At the r²SCAN+U level, Na2FeCl4 (Pbam) shows a Fe–Cl nearest-neighbor distance of 2.43 Å and a Na–Cl nearest-neighbor distance of 2.79 Å.
According to r²SCAN+rVV10, C18H18O2S2 (P21/c) has a C–H nearest-neighbor distance of 1.08 Å, a C–O nearest-neighbor distance of 1.22 Å, a shortest C–C distance of 1.39 Å and a C–S nearest-neighbor distance of 1.78 Å.
According to r²SCAN+rVV10, Tl2Bi2SnS6 (#162) has a Sn–S nearest-neighbor distance of 2.59 Å, a Bi–S nearest-neighbor distance of 2.82 Å and a Tl–S nearest-neighbor distance of 3.25 Å.
At the r2SCAN level, CaRuPF (#129) shows a Ru–P nearest-neighbor distance of 2.32 Å and a Ca–F nearest-neighbor distance of 2.34 Å.
According to r2SCAN, Ca2LaGa4 (#71) has a shortest Ga–Ga distance of 2.49 Å, a Ca–Ga nearest-neighbor distance of 3.14 Å and a La–Ga nearest-neighbor distance of 3.33 Å.
At the r2SCAN level, Ta2Nb5Fe (Pbam) shows a Ta–Fe nearest-neighbor distance of 2.72 Å and a shortest Nb–Nb distance of 2.79 Å.
At the r2SCAN level, ZrSnSi2O7 (C2) shows a Si–O nearest-neighbor distance of 1.63 Å, a Zr–O nearest-neighbor distance of 2.05 Å and a Sn–O nearest-neighbor distance of 2.23 Å.
According to r2SCAN, Gd5Si3 (P63/mcm) has a Gd–Si nearest-neighbor distance of 2.93 Å.
At the r²SCAN+rVV10 level, CaTeO3·H2O (#14) shows a H–O nearest-neighbor distance of 0.99 Å, a Te–O nearest-neighbor distance of 1.87 Å and a Ca–O nearest-neighbor distance of 2.32 Å.
According to r2SCAN, Zn4FeSe5 (#8) has a Fe–Se nearest-neighbor distance of 2.44 Å and a Zn–Se nearest-neighbor distance of 2.45 Å.
According to r2SCAN, Sr2CuAu6Si (#166) has an Au–Si nearest-neighbor distance of 2.42 Å, a Cu–Au nearest-neighbor distance of 2.51 Å and a Sr–Au nearest-neighbor distance of 3.48 Å.
At the r2SCAN level, ordered Hf1.5Zr1.5Pt2 (#6) shows a Hf–Pt nearest-neighbor distance of 2.63 Å and a Zr–Pt nearest-neighbor distance of 2.80 Å.
At the r2SCAN level, TiZn7 (#225) shows a Ti–Zn nearest-neighbor distance of 2.75 Å and a shortest Zn–Zn distance of 2.75 Å.
According to r2SCAN, Ni2Ru2Rh (C2/m) has a shortest Ni–Ni distance of 2.53 Å, a Ni–Ru nearest-neighbor distance of 2.54 Å, a shortest Ru–Ru distance of 2.54 Å and a Ni–Rh nearest-neighbor distance of 2.57 Å.
At the r²SCAN+rVV10 level, K3NaCe3S8 (R-3m) shows a Ce–S nearest-neighbor distance of 2.70 Å, a Na–S nearest-neighbor distance of 2.88 Å and a K–S nearest-neighbor distance of 3.16 Å.
At the r²SCAN+U level, FeOF (Pnma) shows a Fe–O nearest-neighbor distance of 1.87 Å and a Fe–F nearest-neighbor distance of 2.10 Å.